Task: estimate the DFT (PBEsol) result for ZrCuSiAs-type LaZnAsO (P4/nmm).
Answer: lowest optical-branch frequency at the BZ center (negative for an imaginary mode) 64.74 1/cm, average κL at 300 K 6.229 W m⁻¹ K⁻¹, basal-plane (⊥ c) lattice thermal conductivity at T = 300 K 7.676 W m⁻¹ K⁻¹ and average κL at 300 K (isotopically pure) 6.275 W m⁻¹ K⁻¹

Task: estimate the DFT-LDA result for NaLiSO4 (I-4).
Answer: lowest optical-branch frequency at the BZ center (negative for an imaginary mode) 87.08 1/cm

Q: What does DFT (PBEsol) give for KInCl3 (R3) (-1% biaxial strain in the (0001) plane)?
A: The lowest optical-branch frequency at the BZ center (negative for an imaginary mode) is 54.83 1/cm, the direction-averaged optical dielectric constant is 3.569 and the n∞ (orientational average) is 1.889.

Task: estimate the DFT (PBEsol) result for SrCd₃O₄ (Pm3̄m) (on the lattice of Cd3HgO4).
Answer: lowest optical-branch frequency at the BZ center (negative for an imaginary mode) 94.77 1/cm

Q: What does r2SCAN meta-GGA give for SrV₂PdO₈ (P3̄)?
A: The lowest optical-branch frequency at the BZ center (negative for an imaginary mode) is 55.78 1/cm, the direction-averaged optical dielectric constant is 5.382, the n∞ (orientational average) is 2.320 and the birefringence Δn (ne − no) is -0.242.

Q: What does r2SCAN+D3(BJ) give for 1T-HfSe2 (P-3m1) (+0.5% uniaxial strain along [0001])?
A: The lowest optical-branch frequency at the BZ center (negative for an imaginary mode) is 105.9 1/cm, the average κL at 300 K is 9.229 W m⁻¹ K⁻¹, the basal-plane (⊥ c) lattice thermal conductivity at T = 300 K is 12.78 W m⁻¹ K⁻¹, the κL along the c axis at 300 K is 2.124 W m⁻¹ K⁻¹ and the average κL at 300 K (isotopically pure) is 9.325 W m⁻¹ K⁻¹.

Task: estimate the r2SCAN meta-GGA result for ordered Ba₀.₂₅Ca₀.₇₅O (Cmmm).
Answer: lowest optical-branch frequency at the BZ center (negative for an imaginary mode) 97.04 1/cm, direction-averaged optical dielectric constant 3.692 and n∞ (orientational average) 1.921

Q: What does PET-OMat-S (machine-learned potential) give for cubic BAs (F4̄3m) (+1.6% uniaxial strain along [110])?
A: The lowest optical-branch frequency at the BZ center (negative for an imaginary mode) is 670.4 1/cm.

Q: What does DFT (PBEsol) give for Cu2As (P4/nmm)?
A: The lowest optical-branch frequency at the BZ center (negative for an imaginary mode) is 72.06 1/cm.

Q: What does DFT-LDA give for SnGe5Se5Te (P3m1)?
A: The lowest optical-branch frequency at the BZ center (negative for an imaginary mode) is 37.84 1/cm.

Task: estimate the HSE06 hybrid DFT result for BaAgGa₃ (I4mm).
Answer: lowest optical-branch frequency at the BZ center (negative for an imaginary mode) 67.03 1/cm

Q: What does r2SCAN meta-GGA give for α-Ta2C (P-3m1)?
A: The lowest optical-branch frequency at the BZ center (negative for an imaginary mode) is 124.9 1/cm.

Q: What does DFT (PBEsol) give for ilmenite-type ZnGeO₃ (R3̄) (+1.5% biaxial strain in the (11-20) plane)?
A: The lowest optical-branch frequency at the BZ center (negative for an imaginary mode) is 115.4 1/cm, the direction-averaged optical dielectric constant is 4.506 and the n∞ (orientational average) is 2.123.

Q: What does HSE06 hybrid DFT give for WCu3Al4 (Cmmm)?
A: The lowest optical-branch frequency at the BZ center (negative for an imaginary mode) is 96.18 1/cm.

Task: estimate the SevenNet-0 (machine-learned potential) result for Zr2Co2NiIr (C2/m).
Answer: lowest optical-branch frequency at the BZ center (negative for an imaginary mode) 69.46 1/cm

Task: estimate the DFT (PBEsol) result for AlGa₃GeO₈ (Cm).
Answer: lowest optical-branch frequency at the BZ center (negative for an imaginary mode) 108.8 1/cm, direction-averaged optical dielectric constant 3.788 and n∞ (orientational average) 1.946